Simulation summary

Compound, Space group, Case, Method, Remark, Result
Ba2Co(AsO4)2, P-1, -, r2SCAN+U, -, c_v at 298 K 0.409 kJ/(kg K)
rhombohedral AgAsF6, R-3, p-type carriers, r2SCAN with spin–orbit coupling, "The holes are so heavy that they may hop rather than move in bands, which the calculation assumes", thermopower at 900 K for a doping level of 1e+18 cm⁻³ 904 μV/K; thermopower at 900 K for a doping level of 1e+19 cm⁻³ 706 μV/K; thermopower at 900 K for a doping level of 1e+20 cm⁻³ 507 μV/K; thermopower at 900 K for a doping level of 1e+21 cm⁻³ 306 μV/K
D019 Co3W, P63/mmc, -, DFT (r2SCAN), -, average on-site force constant of W 227 N/m; average on-site force constant of Co 194 N/m
orthorhombic SrBa3Si2, Pmc21, at T = 300 K, DFT (r2SCAN), -, grain-interior phonon thermal conductivity parallel to a at 100 nm grain size 0.73 W m-1 K-1; b-axis lattice thermal conductivity of a single 100 nm grain 0.63 W m-1 K-1; intragrain lattice thermal conductivity along c for a grain size of 100 nm 0.73 W m-1 K-1
FeNbSb half-Heusler, -, -, DFT (r2SCAN), -, powder SHG coefficient 106 pm/V; largest nonlinear optical coefficient d with fundamental and second harmonic polarised in the same direction 145 pm/V; RI 4.695; Miller's ratio 0.011 pm/V
tetragonal LuOBr, P4/nmm, p-type carriers, HSE06 with spin–orbit coupling, -, thermopower at 900 K for a doping level of 1e+18 cm⁻³ 742 μV/K; thermopower at 900 K for a doping level of 1e+19 cm⁻³ 544 μV/K; thermopower at 900 K for a doping level of 1e+20 cm⁻³ 349 μV/K; thermopower at 900 K for a doping level of 1e+21 cm⁻³ 168 μV/K
tungstenite (WS2), P63/mmc, -, r2SCAN with spin–orbit coupling, "The undoped crystal's own electrons and holes change the coefficient by 10 μV/K or more up to 10¹⁸ per cm³ at 900 K, and the second set's often at heavier doping and lower temperature too. Those values hang on the gap, and on giving electrons and holes the same relaxation time. r2SCAN usually makes a gap too narrow. HSE06 gives these bands a gap of 1.60 eV", relaxation-time-normalized electrical conductivity of the undoped crystal parallel to the a axis at 600 K 0.00011 ×10¹⁸ per Ω m s; relaxation-time-normalized electrical conductivity of the undoped crystal parallel to the a axis at 900 K 0.0090 ×10¹⁸ per Ω m s; undoped electrical conductivity over relaxation time along the c axis at 600 K 9.3e-05 ×10¹⁸ per Ω m s; undoped electrical conductivity over relaxation time along the c axis at 900 K 0.0074 ×10¹⁸ per Ω m s
rhombohedral BaMg3C4O12, R32, -, DFT (r2SCAN), -, maximum longitudinal piezoelectric stress coefficient 0.37 C/m²; highest longitudinal piezoelectric charge constant d 4.8 pC/N; maximum shear piezoelectric response d_shear 11.4 pC/N; unsigned hydrostatic piezo coefficient d_h 0.0 pC/N; maximum longitudinal piezoelectric voltage coefficient 63.3 mV m/N; (k_t²)_max 1.0 %